DD-PBE0 on HSE06 geometries gives Ti on the Hf site in HfO₂ [Pca2₁, #29] (charge +2, spin 1, about C1 symmetry, nucleus: Hf with 7 O at 2.09 to 2.21 Å, 2.17 Å from the atom with the most spin) (remark: a lower, rearranged state exists; the electron may be partly the host's own) a net spin on the atom (in its Voronoi cell) of -0.011 electrons.
r2SCAN on HSE06 geometries predicts that Mg on Si's site next to interstitial O in 4H-SiC [P63mc] (4H polytype, charge -1, spin 1/2, on the quasi-cubic site of Si, about Cs symmetry, nucleus: C with 3 Si at 1.82 to 1.84 Å and 1 Mg at 2.07 Å, 3.17 Å from the atom with the most spin) has a net spin on the atom (in its Voronoi cell) of 0.060 electrons.
PBEsol on HSE06 geometries gives Li on Ga's site in zinc-blende GaP [F-43m] (charge -1, spin 1/2, about C3v symmetry, nucleus: Ga with 4 P at 2.33 to 2.38 Å, 6.01 Å from the atom with the most spin, mean of 3 alike) a net spin on the atom (in its Voronoi cell) of 0.009 electrons.
DD-PBE0 on HSE06 geometries gives Te on the O site in baddeleyite (ZrO₂) (charge -1, spin 1/2, on the O site with 3 Zr at a mean 2.09 Å, about C1 symmetry, nucleus: Te with 4 Zr at 2.60 to 2.93 Å and 5 O at 2.71 to 2.99 Å, part of the defect, 2.6 Å from the atom with the most spin) a net spin on the atom (in its Voronoi cell) of 0.009 electrons.